Computed values

Compound, Symmetry, System, Method, Remark, Result
alpha-elemental chromium, -, "vanadium on a lattice site, doped with 12.5% vanadium", SCAN, doubtful, DOS within ~0.4 eV of EF 0.564 states/eV per atom
PtTe2 (platinum ditelluride), "P-3m1, #164", "neutral native Pt interstitial, 27-atom supercell", rev-vdW-DF2, -, DOS within ~0.4 eV of EF 0.427 states/eV per atom
TaTiSi4, "P2/c, #13", -, r2SCAN, -, DOS within ~0.4 eV of EF 0.265 states/eV per atom
CSi3, Pm, "neutral Si vacancy (site 2 of 9), 24-atom cell", GFN1-xTB (tight binding), -, DOS within ~0.4 eV of EF 0.214 states/eV per atom
Fe7MnNb2Ti2, "P3m1, #156", -, LDA, -, DOS within ~0.4 eV of EF 1.374 states/eV per atom; spin polarization near the Fermi level -4.55 %; largest single-site spin moment (m_max) 0.469 Bohr magnetons; enthalpy of mixing ΔH_mix from the P63mc end members TiNbFe4 and TiNbMn4 2.787 meV atom⁻¹
Sn15GaGe16, "I-43m, #217", -, r2SCAN, doubtful, DOS within ~0.4 eV of EF 0.111 states/eV per atom
Si2CGe, "P3m1, #156", -, SCAN, -, DOS within ~0.4 eV of EF 0.169 states/eV per atom
TiW, Cmmm, "neutral W vacancy, 32-atom cell", PBE, -, DOS within ~0.4 eV of EF 1.334 states/eV per atom
Ru3PbO8, "Cmmm, #65", "neutral vacant O site (next to 1 O, 1 Pb and 2 Ru), 24-atom supercell", PBE, -, DOS within ~0.4 eV of EF 0.677 states/eV per atom
211 MAX phase AlNb2C, -, "neutral H interstitial defect, 32-atom supercell", RPBE, -, DOS within ~0.4 eV of EF 0.358 states/eV per atom
PtCoSi2, "Pmn21, #31", -, PBEsol, -, DOS within ~0.4 eV of EF 0.255 states/eV per atom
Sr, Im-3m, "Cs substituting for Sr, 12.5% Cs", PBE, "doubtful: the average over energy may be far from the value at the Fermi level itself, and can even change the other way", DOS within ~0.4 eV of EF 1.340 states/eV per atom